Simulation summary

## La-Ga compound LaGa₂ in #227, Pb at the Ga position (PbGa), 6.25% Pb
AM05 results
electronic DOS in a window of about ±0.4 eV centered on the Fermi energy: 0.619 states/eV per atom